Crystal & System & Functional & Remark & Result \\
\hline
reaction Ir(Cp)* + O* → Ir(cyclo[CCHCHCHCH])* + OH* on Ir(111) & - & rev-vdW-DF2 & this method missed its lab check & activation barrier from the separately adsorbed reactants 1.89 eV \\
gallium nitride & hydrogen-phosphorus pair (H(i)–P(N)), charge 0, spin 1/2, about Cs symmetry, nucleus: H with 1 P at 1.69 Å, part of the defect and with the most spin & hybrid DFT (HSE06) & this charge is never the stable one & isotropic ¹H hyperfine coupling a 700 MHz; axial ¹H hyperfine coupling b (A∥ = a + 2b) 1.97 MHz; net spin on the atom (in its Voronoi cell) 0.360 electrons; net s spin on the atom (in its PAW sphere) 0.180 electrons; net p spin on the atom (in its PAW sphere) 0.001 electrons \\
AlMe2Cl on clean Mo(110) & adsorbed without dissociation, 0.89/nm² & rev-vdW-DF2 & the same calculation in r2SCAN+rVV10 missed its lab check; at best metastable, as a reacted form is lower in r2SCAN+rVV10 & adsorption energy (against half a free [AlMe2Cl]2 molecule) -1.38 eV \\
amorphous Al2O3 with 7.2 OH per nm² & reaction [C2H5O]* + Mo(PhEt)2 → [C2H5O]Mo(PhEt)* + PhEt (Mo(PhEt)2 = bis(ethylbenzene)molybdenum) at a full inhibitor layer of ethanol (bound by EtOH + OH* → C2H5O* + H2O; 5.4 per nm²), less one molecule per cell,, 1.11 nm² cell, gas at 10 Pa & transition-state theory on rev-vdW-DF2//r²SCAN+rVV10 & not checked against measurements; crowded by its periodic images; from a constrained structure, not a true saddle; one patch of a glass that a learned potential made; the separated products may be too high; the slab has a lower form; the top may be a constrained point on the way into the layer; with estimated vibrations & log10 of the net rate per site in s⁻¹, ignoring competing reactions (150 °C) -30.8; log10 of the net rate per site in s⁻¹, ignoring competing reactions (250 °C) -25.4; log10 of the net rate per site in s⁻¹, ignoring competing reactions (350 °C) -21.7 \\